First-principles data

formula & space group & functional & result \\
\hline
RuIrBi$_{6}$ & C2/m & r2SCAN+rVV10 & V/N 28.3 Å3/atom \\
LaGaF & R-3m & r²SCAN & E$_{f}$ -2.39 eV/atom \\